Computed values

F_O defect in a-In-Ga-Zn-O with a cation ratio of In:Ga:Zn = 1:1:4 | HISS (remark: a learned potential made the glass; not checked against measurements; some of its traps are shallow in r2SCAN, and may ionise in a larger cell) | site-to-site variation (standard deviation) of the +1/-1 defect level 0.26 eV
gas-phase dissociation BiPh⁺ → Bi⁺ + Ph | ωB97M-V//ωB97X-D3(BJ) (remark: not checked against measurements; an atom's spin-orbit lowering may be too small) | ΔE_diss(0 K) 2.28 eV
wurtzite AlN with Sc on 37.5% of the cation sites, stress-free, one quasi-random Al30Sc18N48 cell, uniform polarization reversal through the layered hexagonal structure | LDA | Ps = ΔP/2 along the c axis 104.5 μC cm⁻²
atomic H adsorbed on α-quartz SiO2(10-10) with 7.6 vicinal silanols per nm², coverage 0.76 per nm² | r2SCAN+rVV10 | substrate deformation energy E_def,sub 0.00 eV | interaction energy of the strained adsorbate and surface in the distortion/interaction analysis -0.09 eV | non-local van der Waals contribution to the adsorption energy -0.04 eV | change in zero-point energy upon adsorption 0.04 eV | highest normal-mode wavenumber of the adsorbate in the harmonic approximation 213 cm⁻¹